Computed values

With r2SCAN, we obtain for rhombohedral Y6SbO12 (space group R-3) a net spin moment of 0.05 μ_B/atom.
With r2SCAN, we obtain for orthorhombic GaY3Te2 (space group Immm) a net spin moment of 0.00 μ_B/atom.